Calculated properties

Within HSE06-D3(BJ)//r²SCAN+rVV10, the etch step (*N)2(*NH)SiF + HF(g) → (*N)2SiF2···*NH2 (HF adding across the Si-N back bond (to *NH)) on amorphous Si3N4 with 4.3 F and 4.3 NH per nm² (at the Si that starts bonded to F at 1.59, N at 1.69, N at 1.80 and N at 1.84 Å, 1.16 nm² cell) (remark: r2SCAN+rVV10 missed its lab check on barriers; its edge-sharing tetrahedra may be unusually reactive; one patch of a glass that a learned potential made; one site of one small amorphous model; the surface is metastable, as it has a lower form) is found to have an energy barrier from the adsorbed reactants to the transition state of 1.80 eV and an energy of the transition state with respect to the infinitely separated reactants of 1.33 eV. The reaction O-H* + SiH2Cl2 → O-SiH2Cl* + HCl (first ligand exchange) on hydroxylated bixbyite In2O3(111) facet with bridging OH groups at a density of 3.4 per square nanometre (slab area 1.78 nm² per cell) was studied in rev-vdW-DF2//r²SCAN+rVV10 (remark: r2SCAN+rVV10 missed its lab check on barriers; a higher saddle may lie on the way; the saddle covers only part of the step), where its Ea (from the adsorbed state) equals 0.86 eV and its barrier height measured from the separated reactants equals -0.56 eV. The reaction Si-O + HCl → Si-Cl + H-O of one molecule with one Si-O bond in amorphous phase of Al2SiO5 (at the bond giving the lowest saddle point located) was studied in r²SCAN on r²SCAN+rVV10 geometries (remark: barely checked against measurements; a learned potential made the glass; probably about 0.2 eV too low, to judge by coupled cluster on molecules; the search is unsure in glasses with a metal; the molecule may have easier ways to react; the attacked bond doesn't fully break), where its barrier height from the molecule's lowest-energy configuration adjacent to the bond equals 0.61 eV. The reaction (O)2SiHCl* + H2O → (O)2SiH(OH)* + HCl (co-reactant's ligand exchange; following O-H* + SiHCl3 → O-SiHCl2* + HCl and then O-H* + O-SiHCl2* → (O)2SiHCl* + HCl; the grafted Si is bonded to two O of the surface) on amorphous SiO2 surface with 4.1 OH groups per square nanometer (slab area 1.45 nm² per cell) was studied in RPBE//r²SCAN+rVV10 (remark: r2SCAN+rVV10 missed its lab check on barriers; one patch of a glass that a learned potential made; the saddle may be that of another motion), where its activation barrier, largest rise from a minimum to a saddle equals 1.05 eV, its barrier height measured from the separated reactants equals 0.76 eV and its Eb,rev (largest rise from a minimum to a transition state) equals 0.81 eV. Within rev-vdW-DF2//r²SCAN+rVV10, the etch step (*Ge)2Ge(OH)2 + HF(g) → (*Ge)GeF(OH)2 + *GeH (HF breaking the Ge-Ge back bond; once the site has reacted with 1 H2O) on Ge(100)-(2×1), with one H on each dimer atom (1.28 nm² cell) (remark: r2SCAN+rVV10 missed its lab check on barriers) is found to have an energy barrier from the adsorbed reactants to the transition state of 1.82 eV, an energy of the transition state with respect to the infinitely separated reactants of 1.27 eV and an Ea,rev of 1.32 eV. The etch step OH(g) → OH (on the site's own Si and its neighbour Si), with the surface's Si-Si parted (the first reaction of OH• near the Si-Si back bond of (*Si)(*SiH)2Si(OH)) on (110) surface of silicon with one H atop every top-layer Si atom (1.25 nm^2 surface supercell) was studied in HSE06-D3(BJ)//r²SCAN+rVV10 with a CCSD(T) cluster correction (remark: this method missed its lab check on barriers; a barrierless path may exist; a lower path may exist; another bond may react more easily; semilocal DFT tends to lower or remove radicals' barriers), where its activation barrier from the start of the path equals 0.17 eV, its ETS − E_separated reactants equals -1.72 eV and its reverse reaction barrier equals 0.18 eV. The etch step *In + *PH2 + HF(g) → *In-F + PH3(g) (HF turning PH2 into PH3; once the site has reacted with 2 HF) on bare (110)-oriented InP substrate (supercell cross-section 1.47 nm²) was studied in rev-vdW-DF2//r²SCAN+rVV10 (remark: not checked against measurements; a higher saddle may lie on the way; the saddle covers only a later part of the step), where its energy barrier from the adsorbed reactants to the transition state equals 0.48 eV and its energy of the transition state with respect to the infinitely separated reactants equals -0.13 eV. Within rev-vdW-DF2//r²SCAN+rVV10, the reaction O-H* + InMe3 → O-InMe2* + CH4 (first ligand exchange) on hydroxylated monoclinic HfO2(-111) surface with terminal and bridging OH densities of 2.3 and 2.3 nm⁻², respectively (periodic surface cell, 1.31 nm²) (remark: r2SCAN+rVV10 missed its lab check on barriers) is found to have an activation barrier from the adsorbed state of 0.66 eV, an ETS − E(separated reactants) of -0.32 eV, a barrier for the back reaction of the adsorbed products of 1.44 eV and an energetic span of the reaction path, desorption included (largest rise from any state to a later one) of 0.66 eV. The reaction NH2* → NH* + H* (decomposition of an adsorbed fragment; the group's H moves to a surface C atom that is bonded to its site) at the two atoms of one dimer (C-NH2 and bare C) on diamond(001)-2×1 with the rest of the surface covered by H (periodic surface cell, 1.01 nm²) was studied in RPBE//r²SCAN+rVV10 (remark: r2SCAN+rVV10 missed its lab check on barriers), where its Ea (relative to the path's starting point) equals 1.40 eV and its Ea,rev equals 1.69 eV. The ligand transfer F* + TiCl4 → Cl* + TiFCl3, which hands Cl to a top Hf atom (originally bonded to 6 F) on amorphous-phase HfF4 (1.39 nm^2 surface supercell) was studied in RPBE//r²SCAN+rVV10 (remark: r2SCAN+rVV10 missed its lab check on barriers; a higher saddle may lie on the way; a lower path may exist; one site of one small amorphous model), where its intrinsic activation energy (relative to the adsorbed reactant) equals -0.16 eV, its ETS − E_separated reactants equals 0.38 eV and its ETS − E_products(ads) equals -0.07 eV. The ligand transfer O* + BF3 → O-BF2* + F*, which hands F to a top Al atom (originally bonded to 3 O) on bare alpha-Al2O3(0001) (1.37 nm^2 surface supercell) was studied in rev-vdW-DF2//r²SCAN+rVV10 (remark: not checked against measurements), where its intrinsic activation energy (relative to the adsorbed reactant) equals 0.03 eV, its ETS − E_separated reactants equals -1.52 eV and its maximum energy climb along the reaction path, from any state to a later one equals 0.03 eV. The etch step *Zn + *SH + HCl(g) + H2O(g) → *Zn-Cl + H2O(g) + H2S(g) (HCl turning SH into H2S, with H2O as the proton's relay) on zinc-blende ZnS(110) with H2S at 1:1 to the top-layer Zn, one third of it dissociated into SH and H (1.22 nm^2 surface supercell) was studied in r²SCAN+rVV10 (remark: not checked against measurements; the reference surface relaxed to a lower form), where its intrinsic activation energy (relative to the adsorbed reactant) equals 0.62 eV, its ETS − E_separated reactants equals -0.37 eV and its reverse activation barrier relative to an intermediate equals 0.08 eV. Within RPBE//r²SCAN+rVV10, the reaction Ge2H5* + H* → GeH2* + GeH4(g) (elimination from an adsorbed fragment; the group's GeH3 leaves with the other site's H, and its Ge atom bonds to that site) at the two atoms of one dimer (Ge-Ge2H5 and Ge-H) on otherwise H-covered Si(001)-2×1 (2.36 nm² cell) (remark: not checked against measurements) is found to have an activation barrier, largest rise from a minimum to a saddle of 2.13 eV. Within RPBE//r²SCAN+rVV10, the reaction O-Ti(NEtMe)3* + H2O → O-Ti(NEtMe)2(OH)* + HNEtMe (co-reactant's ligand exchange; following O-H* + Ti(NEtMe)4 → O-Ti(NEtMe)3* + HNEtMe; the grafted Ti is bonded to one O of the surface) on anatase TiO2(001) with a terminal hydroxyl coverage of 4.7 OH/nm² (periodic surface cell, 1.28 nm²) (remark: r2SCAN+rVV10 missed its lab check on barriers; a barrierless path may exist; a higher saddle may lie on the way; the saddle covers only a later part of the step; the starting surface has a lower form) is found to have an Ea (relative to the path's starting point) of 0.01 eV, an ETS − E(separated reactants) of -0.14 eV and an energetic span of the reaction path, desorption included (largest rise from any state to a later one) of 0.21 eV. Within HSE06-D3(BJ)//r²SCAN+rVV10, the etch step CHF3(g) → CF2 (near the surface, with no covalent bond to it) + F (on 2 Zr) + H (on 1 O) (CHF3 breaking its C-F bond) on unmodified (001) face of monoclinic-phase ZrO2 (1.07 nm^2 surface supercell) (remark: not checked against measurements; other bonds change too; the surface is metastable, as it has a lower form) is found to have an intrinsic activation energy (relative to the adsorbed reactant) of 0.86 eV, an ETS − E_separated reactants of 0.37 eV, a reverse reaction barrier of 0.62 eV and a maximum energy climb along the reaction path, from any state to a later one of 0.86 eV. Within rev-vdW-DF2//r²SCAN+rVV10, the reaction NH2N(CH3)2(g) → NH2* + N(CH3)2* (dissociative adsorption; NH2 goes to the N atom and N(CH3)2 to the Ga atom) at two top atoms that face each other across a trough (bare Ga and bare N) on adsorbate-free GaN(10-10) (periodic surface cell, 1.32 nm²) (remark: r2SCAN+rVV10 missed its lab check on barriers) is found to have an activation barrier from the adsorbed state of 2.38 eV, an ETS − E(separated reactants) of 0.28 eV and an Ea,rev of 1.58 eV.